InGaZnO4 (P2/m), N on O's site next to a vacancy of In, Ga and Zn ordered in rows, charge +1, spin 1/2, on the In site with 6 O at a mean 2.19 Å and the O site with 1 Ga and 3 In at a mean 2.15 Å, about C1 symmetry, nucleus: In with 6 O at 2.08 to 2.44 Å, 3.32 Å from the atom with the most spin; DD-PBE0 on HSE06 geometries; ¹¹⁵In nuclear quadrupole coupling constant: 270 MHz; atomic spin population (Voronoi partitioning): 0.009 electrons
bixbyite indium sesquioxide, Te atom occupying an O lattice site, charge +1, spin 1/2, about C1 symmetry, nucleus: In with 6 O at 2.12 to 2.25 Å, 4.24 Å from the atom with the most spin; r2SCAN on HSE06 geometries (remark: this charge is never the stable one); ¹¹⁵In nuclear quadrupole coupling constant: 145 MHz; atomic spin population (Voronoi partitioning): 0.008 electrons
monoclinic hafnium dioxide (P2_1/c), Nb atom occupying a Hf lattice site neighboring an In atom occupying a Hf lattice site, charge +1, spin 1/2, about C1 symmetry, nucleus: In with 7 O at 2.09 to 2.34 Å, part of the defect, 2.21 Å from the atom with the most spin; DD-PBE0 on HSE06 geometries; ¹¹⁵In nuclear quadrupole coupling constant: 108 MHz; atomic spin population (Voronoi partitioning): -0.004 electrons
wurtzite gallium(III) nitride, Mn atom occupying a Ga lattice site neighboring an In atom occupying a Ga lattice site, charge -1, spin 5/2, about Cs symmetry, nucleus: In with 4 N at 2.08 to 2.11 Å, part of the defect, 3.21 Å from the atom with the most spin; DD-PBE0 on HSE06 geometries; ¹¹⁵In nuclear quadrupole coupling constant: -74.8 MHz; atomic spin population (Voronoi partitioning): 0.007 electrons